First-principles data

With PBEsol+SOC, we obtain for RbUF₆ (No. 148) a magnetic moment of 0.10 μ_B/atom.

With PBEsol, we obtain for Mg₂ZnSe₂Te (No. 36) an enthalpy of formation of -0.91 eV per atom.

Calculations on CuAgSbO₃ (No. 7) with r2SCAN+D3(BJ) (remark: doubtful) yield a hole eff. mass (directional harmonic avg.) of 4.139 m_0.

Calculations on Ga4AlInN6 (R3) (+2% biaxial strain in the (11-20) plane) with GFN1-xTB (tight binding) yield a strain energy per atom of 6.039 meV per atom and an avg. in-plane stress (+ = tension) of 3.510 GPa.

With MACE-MPA-0+D3(BJ) (machine-learned potential), we obtain for C₂H₆Hg₂O₆S₂ (No. 15) (at 3 GPa) a lowest zone-center optical phonon frequency (negative if imaginary) of 29.35 cm^-1.

In experiments on CrFe2Al (L2_1, Fm-3m), the saturation moment per atom is 0.417 μB. With LDA (VWN), we obtain for CrFe₂Al (No. 216) (remark: doubtful) a magnetic moment of 0.64 μ_B/atom.

In the lab, Mo2C (Pbcn) shows a band gap of 0 eV (alpha-Mo2C, orthorhombic, a metal, no gap). With HISS, we obtain for orthorhombic Mo₂C a calculated E_gap of 0.00 eV.

Calculations on PbCdSe2 (P3m1) with LDA yield a hole eff. mass (directional harmonic avg.) of 0.930 m_0.

Calculations on CdI2-type SiS₂ with rVV10 yield a bulk modulus B of 46 GPa.

With optB88-vdW, we obtain for TaNi (No. 221) (on the lattice of TaCu) a density of states N(E) averaged over approximately EF ± 0.2 eV of 1.441 states/eV per atom and a highest spin magnetic moment among all atomic sites of 0.000 μ_B.

With PBEsol, we obtain for TaMo₈ (No. 139) (at 3 GPa) a volume per atom of 15.4 Å3/atom.

Calculations on TaCoNi₂ (No. 38) (-1.5% biaxial strain in the (001) plane) with LDA (VWN) yield a density of states N(E) averaged over approximately EF ± 0.2 eV of 0.393 states/eV per atom.

Calculations on C6H16Al2Cl4N2 (P-1) with PET-OMAD-S+D3(BJ) (machine-learned potential) yield a volume per atom of 10.7 Å3/atom.

Calculations on G-phase MnAl₁₂ (at 10 GPa) with LDA yield a density of states N(E) averaged over approximately EF ± 0.4 eV of 0.260 states/eV per atom.

Calculations on SrRuAl₂ (No. 63) with MACE-MPA-0 (machine-learned potential) yield a lowest zone-center optical phonon frequency (negative if imaginary) of 60.63 cm^-1.

With HSE06, we obtain for Hf3Te (I-4) a density of states N(E) averaged over approximately EF ± 0.4 eV of 0.481 states/eV per atom.

Calculations on pyrite-type PtO₂ with PET-OMAD-S (machine-learned potential) yield a volume per atom of 9.8 Å3/atom.

With HSE06, we obtain for Mg2Co2Sn (P4/mbm) (remark: doubtful: it relaxed to a cell whose proportions differ from the given one's by over 8%) a magnetic moment of 0.75 μ_B/atom.

Calculations on UNi2Al3 (P6/mmm) with rMS-RPBEl (remark: not the ground state) yield a density of states N(E) averaged over approximately EF ± 0.2 eV of 1.090 states/eV per atom, a near-EF spin polarization of 60.28 % and a highest spin magnetic moment among all atomic sites of 1.839 μ_B.

Calculations on La2Ni4CuSi3 (P-4m2) (-1.5% biaxial strain in the (110) plane) with LDA+SOC yield a density of states N(E) averaged over approximately EF ± 0.2 eV of 0.689 states/eV per atom.

Calculations on Al₂TaC₂ (No. 71) with HISS yield a density of states N(E) averaged over approximately EF ± 0.2 eV of 0.216 states/eV per atom, a Voigt–Reuss–Hill shear modulus of 108.3 GPa, a Young's modulus (Voigt–Reuss–Hill average) of 277.0 GPa, a Poisson's ratio νH in the Hill approximation of 0.278, an isotropic aggregate VP of 6.925 km s⁻¹ and a vt (polycrystal) of 3.839 km s⁻¹.

With GW (G₀W₀@r2SCAN), we obtain for Pb₄CdS₃Se₂ (No. 139) (+2.4% uniaxial strain along [001]) a calculated E_gap of 0.93 eV.

With optB88-vdW, we obtain for Hf₄NiGaN₂ (No. 187) a volume per atom of 14.9 Å3/atom.

Calculations on Ni₃C (No. 182) (+2.25% biaxial strain in the (10-10) plane) with r2SCAN yield a density of states N(E) averaged over approximately EF ± 0.2 eV of 0.620 states/eV per atom, a strain energy per atom of 8.525 meV per atom and an avg. in-plane stress (+ = tension) of 6.315 GPa.